{"formula": "WMoSi4", "case": "thin (010)-oriented layer, about 8 Å thick ({001} on the underlying tetragonal axes), with Ge for the outermost Si", "xc": "LDA (VWN)", "remark": "doubtful", "density of states N(E) averaged over approximately E_F ± 0.2 eV [states/eV per atom]": 0.552}
{"formula": "orthorhombic PtNi2Al3", "sg": "#65", "xc": "PBEsol", "density of states N(E) averaged over approximately E_F ± 0.2 eV [states/eV per atom]": 0.384}
{"formula": "Ti2OS2", "sg": "P-6m2", "case": "(11-20) surface, 10.0 Å film", "xc": "PBE", "density of states N(E) averaged over approximately E_F ± 0.2 eV [states/eV per atom]": 0.310}
{"formula": "monoclinic Zr2Sn2SSe7", "sg": "#8", "case": "2D slab, 1 layer", "xc": "r2SCAN+rVV10", "density of states N(E) averaged over approximately E_F ± 0.2 eV [states/eV per atom]": 0.128}